Q: What does PBEsol on rescaled r2SCAN geometries give for a pair of substitutional tungsten (replacing ruthenium) and interstitial oxygen atoms in ruthenium (Ru) (P6_3/mmc) (96-site supercell) (remark: not checked against measurements; the interaction reaches far, so further shells and periodic images may matter; only an order of magnitude, with no vibrational entropy)?
A: The log10 of the equilibrium association constant K = [XY]/([X][Y]) in dilute solution at 100 °C (pair and free-solute concentrations per host atom) is 5.3 and the log10 of the equilibrium association constant K = [XY]/([X][Y]) in dilute solution at 400 °C (pair and free-solute concentrations per host atom) is 3.2.